Computed values

Task: estimate the RPBE//rev-vdW-DF2 result for the elementary step TaI* + H* → Ta* + HI* on Al3Ta(110) with Al termination (remark: this method puts whole depositions too far uphill).
Answer: reaction energy for separately adsorbed reactants and products 1.96 eV

Task: estimate the RPBE//rev-vdW-DF2 result for the reaction Rh(cyclo[C(CH2)CHCHCHCH])(chd)* → Rh(chd)* + cyclo[C(CH2)CHCHCHCH]* on Rh(111) (chd: 1,3-cyclohexadiene) (remark: this method puts whole depositions too far uphill).
Answer: reaction energy for separately adsorbed reactants and products -0.85 eV

Task: estimate the RPBE//rev-vdW-DF2 result for the reaction CH2C(C)CHC* → CH2CCHC* + C* on Ru(0001) (remark: not checked against measurements).
Answer: reaction energy for separately adsorbed reactants and products 0.19 eV

Q: What does rev-vdW-DF2 give for the reaction C6H6* → cyclo[CCHCHCHCHCH]* + H* on Si-terminated TiSi(210) (axes b < c < a) (remark: not checked against measurements)?
A: The reaction energy for separately adsorbed reactants and products is 0.13 eV.

Task: estimate the RPBE//rev-vdW-DF2 result for CCH2CHCCCH2CHC* → CCHCH2CCCHCHC* + H* on Ir(111) (remark: not checked against measurements).
Answer: reaction energy for separately adsorbed reactants and products -0.25 eV

Task: estimate the r²SCAN+rVV10 result for the reaction Si-O + HF → Si-F + H-O of one molecule with one Si-O bond in densified amorphous SiO2 (lowest found in a search over such bonds) (remark: this method missed its lab check on reaction energies; the glass is a bond-switching model).
Answer: net reaction energy E_rxn (reference: molecule in vacuum and empty glass matrix, negative values favorable) -1.23 eV

Q: What does r²SCAN+rVV10 give for the reaction Ru(PhEt)(Et-chd) → Ru(PhEt)* + Et-chd* (Ru(PhEt)(Et-chd) = (1-ethyl-1,4-cyclohexadiene)(ethylbenzene)ruthenium) at a full inhibitor layer of aniline (bound by aniline → C6H6N* + ½ H2; 4.5 per nm²), less one molecule per cell, on clean (100)-oriented TiN surface (slab cell with a surface area of 1.78 nm²) (remark: not checked against measurements; its electronic state is in doubt)?
A: The ΔE_rxn (separated reactants → adsorbed products) is -0.92 eV.

Task: estimate the r²SCAN+rVV10 result for the reaction Si-H + HBr → Si-Br + H2 of one molecule with one Si-H bond in hydrogenated amorphous silicon carbonitride (SiCN:H) with 39% H (modelled as Si36N22C28H54) (at one 1.47 Å bond picked as typical, with the attacked Si bonded to 1 H and 3 N, and the leaving H to 1 Si) (remark: this method missed its lab check on reaction energies; the glass is a bond-switching model).
Answer: E_products − E_reactants (free molecule and empty glass as reactants, byproduct removed to the gas phase) -0.49 eV

Task: estimate the r²SCAN+rVV10 result for the reaction imidazole → N2C3H3* + H* (by N-H scission, opening one of the surface's Si-N bonds) on amorphous Si3N4 with 4.3 NH2 and 4.3 NH per nm² (1.16 nm² cell) (remark: not checked against measurements; its edge-sharing tetrahedra may be unusually reactive; one patch of a glass that a learned potential made; the slab has a lower form).
Answer: reaction energy with the products still adsorbed and the surface annealed, referenced to the separated reactants -0.79 eV

Q: What does optB88-vdW//rev-vdW-DF2 give for CH3CH(CH3)NCH(O)CHNCH(CH3)CH3* → CH3CH(CH3)NCHCHO* + CH3CH(CH3)N* on Ni(111) (remark: not checked against measurements)?
A: The reaction energy for separately adsorbed reactants and products is -1.12 eV.

Task: estimate the r²SCAN on r²SCAN+rVV10 geometries result for the reaction Si-C + HF → Si-F + H-C of one molecule with one Si-C bond in amorphous hydrogenated silicon carbide (a-SiC:H) containing 42 at.% hydrogen (Si40C44H60 model) (at a representative 1.92 Å Si–C bond, with the attacked Si coordinated by 4 C, and the leaving C by 2 H and 2 Si at 103°, 109° and 120° to that bond) (remark: the same calculation in r2SCAN+rVV10 missed its lab check on reaction energies; the glass is a bond-switching model).
Answer: net reaction energy E_rxn (reference: molecule in vacuum and empty glass matrix, negative values favorable) 0.00 eV

Q: What does optB88-vdW//rev-vdW-DF2 give for the reaction AlCpI* → AlI* + (Cp)* on Al/Ir-terminated IrAl(110) (remark: this method puts whole depositions too far uphill)?
A: The reaction energy for separately adsorbed reactants and products is 0.14 eV.

Q: What does r²SCAN+rVV10//rev-vdW-DF2 give for the loss of one N atom from adsorbed CH2N to the Al/Ni-terminated NiAl(110) surface, leaving CH2* and N* (remark: not checked against measurements)?
A: The reaction energy for separately adsorbed reactants and products is 0.57 eV.

Q: What does HSE06-D3(BJ)//r²SCAN+rVV10 with a ωB97M-V cluster correction give for the reaction Ge2H6(g) → GeH3* + GeH3* (dissociative adsorption; GeH3 goes to the Si atom and GeH3 to the Sb atom) at the two atoms of one dimer (bare Si and bare Sb) on Si(001)-(2×1) with all other surface sites capped by H (lateral cell area of 2.36 nm²) (remark: not checked against measurements; other bonds change too; the surface rearranged as it relaxed)?
A: The reaction energy from separated reactants to product is -0.45 eV.

Task: estimate the r²SCAN+rVV10//rev-vdW-DF2 result for the reaction CHCHCHCHC* → CHCHCH* + CHC* on Si-terminated PtSi(011) (axes b < a < c) (remark: not checked against measurements; the surface itself rearranges).
Answer: reaction energy for separately adsorbed reactants and products 0.37 eV

Task: estimate the r²SCAN+rVV10 result for the reaction C4H12NOSi* + H* → C4H13NOSi at a full inhibitor layer of bis(dimethylamino)dimethylsilane (bound by SiMe2(NMe2)2 + H* → SiC4H12N* + C2H7N; 1.4 per nm²) on Cu2O(100) with 5.6 bridging OH/nm² (model of native copper oxide) (slab cell with a surface area of 1.43 nm²) (remark: this method missed its lab check on layers' densities and losses; its electronic state is in doubt).
Answer: ΔE_rxn to the separated products 3.55 eV and energy of desorption of the volatile product 1.75 eV

Q: What does optB88-vdW//rev-vdW-DF2 give for the loss of one H atom from adsorbed CH2CH to the Ni/Si-terminated NiSi(111) surface, leaving C2H2* and H* (remark: not checked against measurements)?
A: The reaction energy for separately adsorbed reactants and products is 0.24 eV.

Q: What does rev-vdW-DF2 give for the elementary step SiFI3* + * → SiI3* + F* on tetragonal WSi2(112) with Si termination (remark: not checked against measurements)?
A: The reaction energy for separately adsorbed reactants and products is -1.45 eV.

Q: What does optB88-vdW//r²SCAN+rVV10 give for the reaction Mo(NMe2)4 → Mo(NMe2)3* + NMe2* (Mo(NMe2)4 = tetrakis(dimethylamido)molybdenum) at a full inhibitor layer of acetylacetone (enol) (bound by Hacac → C5H7O2* + ½ H2; 3.3 per nm²), less one molecule per cell, on bare Mo(110) (1.54 nm² cell) (remark: not checked against measurements; a product has no bond to the surface, and might desorb)?
A: The ΔE_rxn (separated reactants → adsorbed products) is -0.08 eV.

Task: estimate the r²SCAN+rVV10//rev-vdW-DF2 result for the reaction CCN* → CN* + C* on Si-terminated Mo3Si(110) (remark: not checked against measurements).
Answer: reaction energy for separately adsorbed reactants and products 1.06 eV

Q: What does HSE06-D3(BJ)//r²SCAN+rVV10 with a ωB97M-V cluster correction give for the reaction Si-H* + MoOCl4 → Si-Cl* + MoHOCl3 on 4H-SiC(0001), with one H on each top Si atom (0.98 nm² cell) (remark: not checked against measurements; on the hexagonally stacked one of this polytype's two terraces)?
A: The ΔE_rxn (separated reactants → adsorbed products) is -1.25 eV, the ΔE_rxn (separated reactants → separated products) is -0.72 eV and the energy of desorption of the volatile product is 0.53 eV.

Task: estimate the rev-vdW-DF2 result for the reaction Ta(N(CH3)2)(NH3)* → Ta(NH3)* + N(CH3)2* on N-terminated ε-TaN(10-11) (remark: this method puts whole depositions too far uphill).
Answer: reaction energy for separately adsorbed reactants and products 0.10 eV

Task: estimate the r²SCAN+rVV10//rev-vdW-DF2 result for CH3CHCH3(ads) → CH3CHCH2(ads) + H(ads) on Al-terminated Al3Ti(110) (remark: not checked against measurements).
Answer: reaction energy for separately adsorbed reactants and products 0.53 eV

Q: What does rev-vdW-DF2 give for CH3C* dissociation to CH3* + C* on MnP-type RhSi(011) (Si termination, b < a < c setting) (remark: not checked against measurements)?
A: The reaction energy for separately adsorbed reactants and products is 0.18 eV.